We ran r²SCAN+D3(BJ)-ATM on a Ti3SiC(001) slab (space group Pnma) (17.6 Å film) and found that its surface energy γ is 2.8 J m-2.

We ran BEEF-vdW on an iron(II) selenate(100) slab (space group Pmn21) (11.9 Å film) (remark: not the ground state; doubtful: it includes the strain energy of another functional's geometry) and found that its surface energy γ is 0.5 J m-2.

When the (100) surface of TiCoGe (space group Pnma) (6.1 Å film) is calculated with PBEsol, the surface energy γ is 2.4 J m-2.

We ran MACE-MPA-0+D3(BJ) (machine-learned potential) on an α-cristobalite germania(001) slab (9.0 Å film) and found that its surface energy γ is 1.5 J m-2.

When a CuFrO(100) slab (space group Cmcm) (9.1 Å film) is calculated with PBEsol, the surface energy γ is 0.2 J m-2.

We ran r²SCAN+rVV10 on a CoCaSi(100) slab (space group P4/nmm) (17.4 Å film) and found that its surface energy γ is 1.6 J m-2.

We ran optB88-vdW on the (10-11) surface of Pd3S2 (space group R32) (4.4 Å film) (remark: doubtful: it includes the strain energy of another functional's geometry) and found that its surface energy γ is 0.8 J m-2.

When a Cu4Ni4Rh(100) slab (space group I4/mmm) (7.6 Å film) is calculated with r²SCAN+rVV10, the surface energy γ is 2.4 J m-2.